Simulation summary

Within PBEsol, silicon-site bismuth in β-Si3N4 (charge state -1, Bi relaxed off-center, resembling an interstitial–vacancy pair) (remark: its small supercell probably lowers the symmetry) is found to have an on-site force constant of Bi (softest direction) of 14.4 eV/Å², an on-site force constant of Bi (intermediate direction) of 15.0 eV/Å² and an on-site force constant of Bi (stiffest direction) of 28.1 eV/Å².
Within G0W0 from r2SCAN + r2SCAN+rVV10 relaxation energies, selenium-site bismuth in alpha-As2Se3 (4e Wyckoff site, 2 As neighbours, mean distance 2.45 Å) (remark: spin-orbit coupling matters here, and is left out; a charge may not be stable; not converged with the cell's size; not checked against measurements) is found to have a transition level above valence band (+3/+2) of 0.04 eV and a transition level above valence band (+2/+1) of -0.01 eV.
A defect pair of an interstitial carbon atom and antimony on a lattice site in Si-I (net magnetization 0 μB (q = +1), 1 μB (q = 0)) was studied in r2SCAN, where its mass-weighted displacement ΔQ between the charge states (+1/0) equals 1.96 amu^½ Å and its largest displacement of an atom between the charge states (+1/0) equals 0.30 Å.
HCOOH* on F-precovered Ir(211), 12.8 F nm⁻² (cell cross-section 1.09 nm^2) was studied in rev-vdW-DF2, where its net Bader charge on the adsorbate equals 0.22 e, its work function change on adsorption equals -0.76 eV and its highest harmonic wavenumber of the adsorbate equals 3048 cm-1.
Within LAK on r2SCAN geometries, a Zn atom (bonded to 4 O at 1.91 to 2.06 Å) in gallium zinc oxide (amorphous, 1 Ga per 1 Zn) (melt-quench model no. 5, without defects) (remark: such values missed their lab check; a learned potential made the glass; the sign means little, as η is near 1) is found to have a quadrupole coupling C_Q of ⁶⁷Zn of 14.9 MHz.
A defect pair of hafnium-site tantalum and hafnium-site gallium in ZrHfO4 (No. 7) (polar orthorhombic phase, Hf and Zr in alternate (001) planes, charge +1, spin 1/2, about C1 symmetry, nucleus: Ga with 6 O at 1.97 to 2.05 Å, part of the defect, 2.02 Å from the atom with the most spin) was studied in DD-PBE0 on HSE06 geometries (remark: a lower, rearranged state exists; the isotropic part lacks core polarization), where its isotropic ⁶⁹Ga hyperfine coupling a equals -82.3 MHz and its axial ⁶⁹Ga hyperfine coupling b (A∥ = a + 2b) equals 0.84 MHz.
Aluminum-site osmium in AlRh (No. 221) (Δμi ≤ 0 and vacancy E_f ≥ 0 as the only bounds on the rich limits, no limits from other compounds) was studied in RPBE on r2SCAN geometries (remark: not checked against measurements), where its solution energy (Rh-rich, Os from bulk Os) equals 2.42 eV and its solution energy (Al-rich, Os from bulk Os) equals 4.00 eV.
A Ga atom (neighbours O at 1.88, 1.91, 1.91, 1.98 and 2.01 Å; nearest metal Zn at 2.83 Å; 4.62 Å from the defect) at an O vacancy (charge +1; the missing O was bonded to 3 Ga and 1 Zn; nearest metals Ga at 1.7 Å, Ga at 1.9 Å, Ga at 2.3 Å, Zn at 2.4 Å and Ga at 3.1 Å) in gallium zinc oxide (amorphous, 1 Ga per 2 Zn) was studied in LAK on r2SCAN geometries (remark: a learned potential made the glass; this form is never the stable one in HSE06), where its net s spin on the atom (in its PAW sphere) equals 0.002 electrons, its net p spin on the atom (in its PAW sphere) equals 0.003 electrons and its net d spin on the atom (in its PAW sphere) equals 0.002 electrons.
Ta-doped Σ9 (114)[1-10] symmetric tilt grain boundary of fcc Rh (1.23 nm² per solute atom) was studied in PBEsol (remark: only its sign in r2SCAN was checked against measurements; the fracture surfaces are metastable), where its Rice-Wang change in the work of separation per solute atom (negative if embrittling) (solute at its most stable site on either fracture surface) equals -0.12 eV.
A defect pair of aluminum-site yttrium and aluminum-site gallium in corundum (Al2O3) (charge -2, atom: O with 2 Al at 1.74 to 1.75 Å and 1 Y at 2.15 Å, 2.1 Å from the defect) was studied in r2SCAN ΔSCF (remark: such values missed their lab check), where its core-level O 1s binding-energy shift (relative to the perfect crystal) equals -2.69 eV, its initial-state part of the O 1s shift (relative to the perfect crystal) equals -2.43 eV and its final-state (screening) part of the O 1s shift (relative to the perfect crystal) equals -0.26 eV.
Within r2SCAN ΔSCF on r2SCAN+rVV10 geometries, a C atom (in C6H17HfN2S; bonded to 2 H, N and C; one of 2 alike) of the adsorbed product of the step O-Hf(NEtMe)3* + H2S → O-Hf(NEtMe)2(SH)* + HNEtMe (earlier: Hf(NEtMe)4 binds at O-H and loses NEtMe as HNEtMe) on OH-terminated α-cristobalite SiO2(101) bearing 4.9 single Si–OH groups per square nanometer (0.61 nm⁻² coverage) (remark: not checked against measurements; the product may have lower forms) is found to have a core-level C 1s binding-energy shift (relative to C bonded to 2 H, N and C in gaseous Hf(NEtMe)4) of -0.27 eV, an initial-state part of the C 1s shift (relative to C bonded to 2 H, N and C in gaseous Hf(NEtMe)4) of 0.35 eV and a final-state (screening) part of the C 1s shift (relative to C bonded to 2 H, N and C in gaseous Hf(NEtMe)4) of -0.62 eV.
Within harmonic transition-state theory on r2SCAN+rVV10//rev-vdW-DF2, the reaction SiFI* → SiF* + I* on Co/Si-terminated CoSi2(110) (remark: the same calculation in rev-vdW-DF2 missed its lab check on barriers) is found to have a log10 of the forward rate constant in s⁻¹ (200 °C) of 9.7, a log10 of the forward rate constant in s⁻¹ (300 °C) of 10.2, a log10 of the forward rate constant in s⁻¹ (400 °C) of 10.6 and a log10 of the backward rate constant in s⁻¹ (300 °C, per site at unit coverages) of 2.5.